Q: What does BLYP give for ZrSrN2 in R-3m?
A: The lowest optical phonon at the zone centre (negative if imaginary) is -31.11 cm⁻¹.

Task: estimate the SevenNet-0 (machine-learned potential) result for NbHf2C3 in P-3m1.
Answer: lowest optical phonon at the zone centre (negative if imaginary) 103.2 cm⁻¹

Q: What does SevenNet-l3i5 (machine-learned potential) give for W2ZnCdO8 in P2?
A: The lowest optical phonon at the zone centre (negative if imaginary) is 74.28 cm⁻¹.

Q: What does SevenNet-0 (machine-learned potential) give for RuHfSr2O6 in P4/mmm?
A: The lowest optical phonon at the zone centre (negative if imaginary) is -137.5 cm⁻¹.